Simulation summary

Q: What does r2SCAN molecular dynamics give for the recoil ejection of TiF from the surface of TiN (100) (bare starting surface, added fluorine coverage 2.8 nm⁻²) (single trajectory, recoil energy 8.526 eV, whole TiF group kicked along the outward surface normal, 5 Ti–N bonds to the surface, group's Ti atom 1.82 Å below the topmost atom, 0.71 nm² cell, 0 K)?
A: The atomic-sphere magnetic moment of the TiF group at t = 10.35 fs is 0.00 Bohr magnetons, the atomic-sphere magnetic moment of the TiF group at t = 22.29 fs is 0.71 Bohr magnetons, the atomic-sphere magnetic moment of the TiF group at t = 35.94 fs is 1.24 Bohr magnetons, the atomic-sphere magnetic moment of the TiF group at t = 55.16 fs is 1.66 Bohr magnetons, the atomic-sphere magnetic moment of the TiF group at t = 77.61 fs is 1.82 Bohr magnetons and the atomic-sphere magnetic moment of the TiF group at t = 111.3 fs is 1.92 Bohr magnetons.